HSE06+D3 gives a free-standing 2D crystal of Br6CdV2 (C2/m) (1-layer) (remark: not the ground state) a mean distance to the nearest neighbour of 2.666 Å, a height between the outermost atoms of 3.090 Å, a lattice constant a of 3.877 Å and a lattice constant b of 20.24 Å.